First-principles data

| crystal | space group | system | functional | surface energy σ [J m⁻²] |
|---|---|---|---|---|
| V2GaN | P63/mmc | (10-13) surface | DFT (r2SCAN) | 2.0 |
| Ag₂HgSnTe₄ | I4̄ | (1 2 3) surface | r2SCAN+rVV10 | 0.4 |